First-principles data

1. SiO2(101) (α-cristobalite, single SiOH: 4.9 nm⁻²), surface O atom (bonded to Si, and to Hf of the adsorbate; 0.3 Å below the adsorbate-free surface's top heavy atom) beside the adsorbed product of the step O-HfI3* + H2O → O-HfI2(OH)* + HI (earlier: HfI4 binds at O-H and loses I as HI), coverage 0.61 × 10¹⁴ cm⁻²: r²SCAN+rVV10 (remark: the product may have lower forms) d(O–Si) 1.62 Å, interatomic distance of the O-Hf bond (substrate to adsorbate) 1.92 Å